Computed values

Within LAK on r²SCAN geometries, a Ga atom (bonded to 4 O; 3.66 Å from the defect) at an O vacancy (charge 0; the missing O was bonded to 1 In, 1 Ga and 2 Zn; nearest metals In at 1.6 Å, Zn at 1.8 Å, Ga at 2.3 Å, Zn at 2.8 Å and Ga at 3.4 Å) in melt-quenched amorphous InGaZnO4 (quench rate 270 K/ps) (remark: such values missed their lab check; a learned potential made the glass) is found to have a quadrupole interaction constant C_Q of the ⁷¹Ga nucleus of 7.6 MHz.